Simulation summary

HCl on monoclinic ZrO2(001) after fluorination to 7.5 bridging F per square nanometre, coverage 0.93 per nm², reacted: split into Cl (on Zr) and H (on O), 1 Cl-H bond opened by r²SCAN+rVV10 → shortest bond from adsorbate Cl to surface Zr 2.46 Å, shortest bond from adsorbate H to surface O 0.97 Å